With LAK on r2SCAN+rVV10 geometries, we obtain for hexagonal 2H-MoTe2 (P63/mmc) with Mo sites 4.17% occupied by Ru (5.4×10²⁰ dopants/cm³) (bulk layered host, neutral dopants in periodic supercell geometry, lattice held at undoped r2SCAN+rVV10 values, site sym. mm2, w/o SOC) (remark: not checked against measurements; another form is close in energy, and other methods may prefer it) a computed centroid of the lowest in-gap impurity band above the VBM of 0.37 eV, a computed onset of the lowest impurity band in the gap relative to E_VBM of 0.28 eV, a computed lowest gap impurity band, upper edge above the VBM of 0.41 eV, a lowest gap impurity band occupation of 100 %, a localisation on the Ru atom of the lowest in-gap impurity band of 11 % and a Ru-neighbor share of the lowest in-gap impurity band of 9 %.
With TASK on r2SCAN geometries, we obtain for MgZnO2 (Pmc21) with Ge on 6.25% of the Zn sites (1.3×10²¹ cm⁻³) (ordered alloy, periodic array of neutral dopants, at the undoped r2SCAN lattice, site symmetry m, no spin-orbit coupling) (remark: not checked against measurements; another form is close in energy, and other methods may prefer it) a computed centroid of the lowest in-gap impurity band above the VBM of 0.23 eV, a computed onset of the lowest impurity band in the gap relative to E_VBM of 0.13 eV, a computed lowest gap impurity band, upper edge above the VBM of 0.29 eV, a lowest gap impurity band occupation of 100 %, a localisation on the Ge atom of the lowest in-gap impurity band of 8 % and a Ge-neighbor share of the lowest in-gap impurity band of 21 %.